We ran GGA-PBE on Sc2O3 [R-3c] and found that its calculated electronic band gap is 4.19 eV. Measurements on Sc2O3 (Ia-3) find a band gap of 5.7 eV.